## Ir1 Rh1 Sn1 Zn1 (space group F$\bar{4}$3m, no. 216)
DFT-PBEsol results
incompressibility: 208 GPa

## ordered CdPbP$_{0.5}$As$_{1.5}$ (space group C2, no. 5)
DFT-PBEsol results
incompressibility: 51 GPa

## Al1 Pt2 Ti1 (space group P4/mmm, no. 123)
EAM (force field) results
remark: doubtful: it relaxed to a cell whose proportions differ from the given one's by over 8%
incompressibility: 180 GPa

## Y3Pt2Ga4 (space group C2/m)
PET-OMat-S (machine-learned potential) results
incompressibility: 89 GPa

## ordered BeGeP$_{0.5}$As$_{1.5}$ (space group C2, no. 5)
DFT (r2SCAN) results
incompressibility: 81 GPa

## ordered In$_{0.8}$Al$_{0.2}$P$_{0.4}$Sb$_{0.6}$ (space group Cm, no. 8)
DFT-PBEsol results
incompressibility: 52 GPa

## ScIn2Ga2N5 (space group Cm)
DFT-PBEsol results
incompressibility: 155 GPa

## Al4 Ni3 Pt1 (space group I4/mmm, no. 139)
PET-OMat-S (machine-learned potential) results
incompressibility: 164 GPa

## Cl2 Si1 Sr3 (space group Immm, no. 71)
DFT-PBEsol results
incompressibility: 25 GPa

## Rh2 V3 (space group I4/mmm, no. 139)
PET-MAD-S 1.6 (machine-learned potential) results
incompressibility: 190 GPa

## Cs8S2TeSe (space group C2/m)
DFT-PBEsol results
remark: doubtful: it relaxed to a cell whose proportions differ from the given one's by over 8%
incompressibility: 14 GPa

## Ag1 Ru1 Sc1 Zr1 (space group P4mm, no. 99)
DFT-PBEsol results
incompressibility: 122 GPa

## As1 Pd1 Ru1 (space group F$\bar{4}$3m, no. 216)
PET-OMAD-S (machine-learned potential) results
incompressibility: 190 GPa

## ordered Bi$_2$S$_{0.5}$Te$_2$Se$_{0.5}$ (space group Cm, no. 8)
GFN1-xTB (tight binding) results
incompressibility: 68 GPa

## MnGaSn (space group I4/mmm)
DFT (r2SCAN) results
remark: doubtful
incompressibility: 61 GPa

## Mg6 Se5 Te1 (space group C2/m, no. 12)
hybrid DFT (HSE06) results
incompressibility: 63 GPa

## F3 Li1 Na2 O3 W1 (space group R3, no. 146)
DFT-PBEsol results
incompressibility: 50 GPa

## Bi1 Sb3 Ti4 (space group R3, no. 146)
PET-MAD-S 1.6 (machine-learned potential) results
incompressibility: 92 GPa

## Na2 Sc1 Se4 Y1 (space group P2/m, no. 10)
PET-OMAD-S (machine-learned potential) results
incompressibility: 42 GPa

## Mg2ScPd (space group F-43m)
PET-OMat-S (machine-learned potential) results
incompressibility: 68 GPa

## ordered Mg$_{0.375}$Cd$_{0.5}$Zn$_{0.125}$O (space group Pmm2, no. 25)
MACE-MPA-0 (machine-learned potential) results
incompressibility: 135 GPa

## As1 O6 Pt1 Tl1 (space group P312, no. 149)
DFT-PBEsol results
incompressibility: 146 GPa

## CoPd2Ni (space group R3m)
EAM (force field) results
incompressibility: 173 GPa

## Y5ScGa2O2 (space group Amm2)
DFT (r2SCAN) results
incompressibility: 85 GPa

## ordered In$_{0.5}$Ga$_{0.5}$GeTe$_3$ (space group P312, no. 149)
DFT (LDA) results
incompressibility: 29 GPa

## Ca3 Mg1 O12 Ti4 (space group Pm, no. 6)
rigid-ion Morse (force field) results
incompressibility: 182 GPa

## Cu3 In1 O2 (space group Ibam, no. 72)
DFT-PBEsol results
incompressibility: 94 GPa

## Mg3Y3PtPd2 (space group P-62m)
DFT-PBEsol results
incompressibility: 82 GPa

## SrPtAl3 (space group Fmm2)
PET-OMAD-S (machine-learned potential) results
incompressibility: 73 GPa

## ordered Mg$_{0.5}$Zn$_{0.25}$Cd$_{0.25}$Te$_{0.125}$S$_{0.125}$Se$_{0.75}$ (space group Cm, no. 8)
PET-OMat-S (machine-learned potential) results
incompressibility: 46 GPa

## BeZnHg3Te5 (space group P1)
SevenNet-l3i5 (machine-learned potential) results
incompressibility: 40 GPa

## Ta3 W5 (space group Im$\bar{3}$m, no. 229)
hybrid DFT (HSE06) results
incompressibility: 284 GPa